Computed values

| crystal | space group | case | functional | remark | result |
|---|---|---|---|---|---|
| bixbyite indium sesquioxide | - | substitutional Tc on the In site, lowest formation energy configuration for each q | DD-r²SCAN | its two charges lie on unlike sites or axes; not checked against measurements | transition level above valence band (+2/+1) 1.48 eV; pressure coefficient of the transition level's height above the valence band (+2/+1) -5 meV/GPa; pressure coefficient of the transition level's depth below the conduction band (+2/+1) 41 meV/GPa |
| amorphous InGaZnO4 | - | Zn atom (bonded to 4 O; 3.21 Å from the defect) at interstitial H (charge -1; as a hydroxyl; nearest metals Zn at 2.4 Å, Ga at 2.6 Å, In at 2.6 Å, In at 2.9 Å and Zn at 3.2 Å) | LAK on r²SCAN geometries | such values missed their lab check; a learned potential made the glass; it may ionize in a larger cell; metals trap two of the electrons, and in HSE06 such forms are almost never as stable as charge +1; includes a lasting rearrangement of the glass | quadrupole coupling C_Q of ⁶⁷Zn 15.1 MHz |
| wurtzite GaN with Ca on 8.33% of the cation sites and Zr on 8.33% of the cation sites | - | (0001) film at -2% biaxial strain, one quasi-random Ga40Ca4Zr4N48 cell | LDA | the same calculation in HSE06 missed its lab check | computed band gap (counting any defect levels) 1.9 eV |
| the reaction Pt(PF3)4* → Pt(PF3)3* + PF3* on Si-terminated PtSi(011) (axes b < a < c) | - | - | harmonic transition-state theory on RPBE//rev-vdW-DF2 | DFT didn't follow the whole path | log10 of the backward rate constant in s⁻¹ (300 °C, per site at unit coverages) 3.5; log10 of the reaction probability per collision from the gas (300 °C) -17.6 |
| gaseous V(O)H2 | - | name: dihydridooxovanadium | ωB97M-V//ωB97X-D3(BJ) | - | V 3d share of the orbital emptied by vertical ionization 88 %; V 4s share of the orbital emptied by vertical ionization 6 %; root-mean-square radius of the orbital emptied by vertical ionization 1.0 Å |
| amorphous SiO2 with 4.1 OH per 100 Å² of surface | - | Mo(CO)6 adsorbed on a full inhibitor layer of CF3COOH (bound by CF3COOH + OH* → C2O2F3* + H2O; 3.4 per nm²), less one molecule per cell,, 1.45 nm² supercell | ωB97M-V//r²SCAN+rVV10 | not checked against measurements; one patch of a glass that a learned potential made; the slab has a lower form | molecular adsorption energy (negative if bound) -0.69 eV |
| Co at the Σ13 (320)[001] symmetric tilt grain boundary in fcc Cu | - | substituting for Cu 1.3 Å from the boundary plane, one solute atom per 0.69 nm² | r2SCAN | this method missed its lab check | segregation energy from a substitutional site in bulk Cu (negative if bound) 0.02 eV |
| the gas-phase protolysis SiH2Cl2 + HCl → SiHCl3 + H2 | - | - | transition-state theory with Eckart tunneling on PW6B95-D3(BJ)//ωB97X-D3(BJ) | the same calculation in ωB97M-V missed its lab check on rates | log10 of the rate constant in cm³ molecule⁻¹ s⁻¹ (100 °C, high-pressure limit) -33.4; log10 of the rate constant in cm³ molecule⁻¹ s⁻¹ (200 °C, high-pressure limit) -29.0; log10 of the rate constant in cm³ molecule⁻¹ s⁻¹ (300 °C, high-pressure limit) -26.1; log10 of the rate constant in cm³ molecule⁻¹ s⁻¹ (400 °C, high-pressure limit) -24.1 |
| dissociation step *Si(CH3)(OH) → *CH3 + *SiOH on the (110) facet of W | - | - | harmonic transition-state theory on RPBE//rev-vdW-DF2 | - | log10 of the forward rate constant in s⁻¹ (200 °C) 6.5; log10 of the forward rate constant in s⁻¹ (300 °C) 7.7; log10 of the forward rate constant in s⁻¹ (400 °C) 8.5; log10 of the backward rate constant in s⁻¹ (300 °C, per site at unit coverages) 2.9 |
| diamond cubic elemental silicon | Fd-3m, no. 227 | Zn–Sb defect pair (Zn_Si–Sb_Si), charge 0, spin 1/2, about Cs symmetry, nucleus: Si with 1 Zn at 2.32 Å and 3 Si at 2.33 to 2.34 Å, 4.01 Å from the atom with the most spin | HSE06 | probably depends on the cell's size; rough, as it's sensitive to the k-mesh; the isotropic part lacks core polarization | principal ²⁹Si hyperfine value (smallest in size) 8.73 MHz; principal ²⁹Si hyperfine value (middle in size) 11.6 MHz; principal ²⁹Si hyperfine value (largest in size) 12.4 MHz |
| gas-phase reaction AlH2(CH3CH(CH3)O) → AlH2(CH3) + CH3CHO | - | - | ωB97M-V//PBE0-D3(BJ) | this method missed its lab check on main-group barriers; the saddle lies below the separated products | activation enthalpy at 298 K (one step) 158.3 kJ/mol |
| H2O2 adsorbed on bare rutile TiO2(110) | - | coverage 0.87 per nm², intact | HSE06-D3//r²SCAN+rVV10 | depends on the slab's thickness | adsorption energy (negative if bound) -1.11 eV |
| substrate-free Hf0.5Zr0.5O2 film 4 cation layers thick, cut parallel to the (100) plane of the antipolar Pbca crystal | - | orientation given in the axes of a 10.0 × 5.2 × 5.1 Å cell, Hf planes alternating with Zr planes, both faces clean | one-shot HSE06 on r²SCAN+rVV10 orbitals and geometries | not checked against measurements; the k-mesh can miss a band edge | ionisation energy (mean of both faces) 8.16 eV; electron affinity (mean of both faces) 2.81 eV; computed band gap (counting any surface states) 5.3 eV |
| gas-phase dissociation SbH(NHMe)2 → Sb(NHMe)2 + H | - | - | PBE0-D3(BJ)//ωB97X-D3(BJ) | not checked against measurements | bond dissociation energy at 0 K 2.64 eV |
| α-aluminium oxide | - | F in an interstitial position, ground-state configuration along the migration path | DD-r²SCAN | a rival form or path lies close; not checked against measurements | relaxation volume (charge +1, Fermi level at the valence band top) 11.7 Å³; relaxation volume (charge +1, Fermi level at the conduction band bottom) 19.7 Å³ |
| CH2C(CH2)C(CH2)CH2 on CsCl-type RuSi(110) terminated by both Ru and Si | - | - | rev-vdW-DF2 | this method missed its lab check | formation energy (against CH4(g) and H2(g)) 5.80 eV |